Calculated properties

## gaseous SeCl(NHtBu)
PBE0-D3(BJ) results
r(Se-Cl) between the central atom and the ligand: 2.229 Å
r(Se-N) between the central atom and the ligand: 1.769 Å
IAO net atomic charge on the central selenium atom: 0.42 e
QTAIM charge on the central Se: 0.71 e

## gaseous SeCl3⁺, singlet, cation of: selenium trichloride
ωB97X-D3(BJ) results
Se(center)–Cl(ligand) distance: 2.088 Å
chlorine–selenium–chlorine angle: 101 degrees

## gaseous SeCl(NHMe), name: chloro(methylamido)selenium
ωB97X-D3(BJ) results
distance between Se and Cl: 2.199 Å
distance between Se and N: 1.780 Å
angle Cl-Se-N: 103 degrees

## gaseous SeCl2⁺, doublet, cation of: selenium dichloride
ωB97X-D3(BJ) results
Se(center)–Cl(ligand) distance: 2.060 Å
chlorine–selenium–chlorine angle: 103 degrees